HSE06 predicts that the magnesium cadmium beryllium selenide Mg$_{2}$Cd$_{2}$BeSe$_{5}$ (Imm2) has a bulk elastic modulus of 53 GPa.

PET-MAD-S 1.6 (machine-learned potential) gives the indium gallium aluminum antimonide In$_{3}$GaAl$_{3}$Sb$_{7}$ (R3m) a bulk elastic modulus of 47 GPa.

r²SCAN gives the copper indium gallium selenide Cu$_{2}$InGaSe$_{4}$ (I$\bar{4}$) a bulk elastic modulus of 64 GPa.

PBEsol gives Cs2KLa3Te3Se3 (P1) a bulk elastic modulus of 29 GPa.

EAM (force field) gives the Ag-Pt-Cu compound AgPtCu$_{4}$ (F$\bar{4}$3m) a bulk elastic modulus of 149 GPa.

HSE06 gives HfZnCuAl (F-43m) a bulk elastic modulus of 121 GPa.

MACE-MPA-0 (machine-learned potential) predicts that Mg3Y2La (P4/mmm) has a bulk elastic modulus of 39 GPa.

HSE12s predicts that the magnesium arsenide MgAs$_{2}$ (I4$_{1}$22) has a bulk elastic modulus of 42 GPa.

PET-MAD-S 1.6 (machine-learned potential) predicts that AlVO4 (F-43m) has a bulk elastic modulus of 97 GPa.

PBEsol gives the hafnium niobium molybdenum nitride HfNbMoN$_{3}$ (P312) a bulk elastic modulus of 320 GPa.

PBEsol gives CuAl$_{3}$As$_{2}$Se$_{2}$ (P$\bar{4}$m2) a bulk elastic modulus of 73 GPa.

SevenNet-0 (machine-learned potential) gives Li$_{2}$RhO$_{2}$F (P$\bar{3}$m1) a bulk elastic modulus of 96 GPa.

PBEsol predicts that the niobium gold gallium carbide Nb$_{4}$AuGaC$_{2}$ (P$\bar{6}$m2) has a bulk elastic modulus of 204 GPa.

PBEsol predicts that La2Ge2S (R-3m) has a bulk elastic modulus of 76 GPa.

PET-OMAD-S (machine-learned potential) gives the palladium platinum arsenide Pd$_{3}$PtAs$_{8}$ (R$\bar{3}$) a bulk elastic modulus of 124 GPa.

SevenNet-0 (machine-learned potential) gives the Ta-V-Co compound TaVCo$_{6}$ (Cmmm) a bulk elastic modulus of 221 GPa.

HSE06 gives Rb$_{2}$CdF$_{2}$Br$_{2}$ (I4/mmm) a bulk elastic modulus of 19 GPa.

PBEsol predicts that NaAgN$_{2}$O$_{6}$ (R$\bar{3}$) has a bulk elastic modulus of 36 GPa.

PET-MAD-S 1.6 (machine-learned potential) predicts that SnGeSi8 (R3m) has a bulk elastic modulus of 79 GPa.

GFN1-xTB (tight binding) predicts that Bi4Te4SeS (P2/m) (remark: doubtful: it relaxed to a cell whose proportions differ from the given one's by over 8%) has a bulk elastic modulus of 60 GPa.

PBEsol predicts that the strontium iron oxide Sr$_{3}$Fe$_{2}$O$_{5}$ (Immm) (remark: doubtful) has a bulk elastic modulus of 108 GPa.

PET-OMat-S (machine-learned potential) predicts that ZrTa3Cr8 (P-4m2) has a bulk elastic modulus of 227 GPa.

PBEsol gives the calcium palladium fluoride CaPdF$_{6}$ (Fm$\bar{3}$m) a bulk elastic modulus of 61 GPa.

PBEsol predicts that LaPd4Cu (Cmmm) has a bulk elastic modulus of 144 GPa.

PET-MAD-S 1.6 (machine-learned potential) gives Bi$_{2}$InSe$_{4}$Cl (C2/m) (remark: doubtful: it relaxed to a cell whose proportions differ from the given one's by over 8%) a bulk elastic modulus of 25 GPa.

PBEsol predicts that Ba$_{4}$AsP (P4/mmm) has a bulk elastic modulus of 31 GPa.

r²SCAN predicts that the strontium lead hafnium sulfide SrPbHf$_{2}$S$_{6}$ (Imm2) has a bulk elastic modulus of 80 GPa.

PBEsol gives Ag2HgSnS2Se2 (Fmm2) a bulk elastic modulus of 57 GPa.

PBEsol gives the Mg-Pt-Cu-In compound MgPtCuIn (F$\bar{4}$3m) a bulk elastic modulus of 124 GPa.

PBEsol predicts that MgGaAlSe$_{2}$STe (P1) has a bulk elastic modulus of 36 GPa.

PBEsol gives the Fe-Ga compound Fe$_{2}$Ga$_{3}$ (P$\bar{3}$m1) a bulk elastic modulus of 123 GPa.

r²SCAN predicts that the yttrium indium aluminum nitride YIn$_{2}$AlN$_{4}$ (I$\bar{4}$) has a bulk elastic modulus of 147 GPa.